Computed values

crystal, space group, case, functional, remark, result
free-standing α-PbO2-type (Pbcn) TiO2(001) slab with 3 cation layers, -, "clean slab, indexed to a 4.5 × 5.5 × 4.9 Å bulk cell", r2SCAN+rVV10, not checked against measurements, specific surface energy (mean of both faces) 1.7 J m⁻²; magnitude of the vacuum-level offset between the two faces 0.00 eV
rhodium silicide (RhSi), Pnma, "(102) facet, outer planes as cut: Rh/Si/RhSi/Si at depths of 0.0/0.1/0.5/0.8 Å, axes: 5.6 × 3.1 × 6.4 Å", r2SCAN+rVV10//rev-vdW-DF2, not checked against measurements, specific surface energy 2.8 J m⁻²
vanadium disilicide (VSi2), P6_222, "(10-13) facet, outer planes as cut: Si/V2/Si/Si2 at depths of 0.0/0.3/0.7/1.0 Å", RPBE//rev-vdW-DF2, not checked against measurements, specific surface energy (at mid-range chemical potentials) 2.5 J m⁻²
copper (Cu), Fm-3m, "(13 11 -1) face, miscut from (110), without reconstruction", RPBE on rescaled PBEsol geometries, not checked against measurements, specific surface energy 1.3 J m⁻²